r²SCAN+rVV10 run on C12H10Co2O11S2 (#15) finished: m*_DOS (electrons) = 5.2 m0, conduction-band effective DOS at 300 K = 3e+20 per cm³, energy offset of the next same-spin conduction band = 0.00 eV, spin splitting between the conduction band edges = 0.24 eV, valence band DOS mass = 14 m0, hole effective density of states (Nv) at 300 K = 1.3e+21 per cm³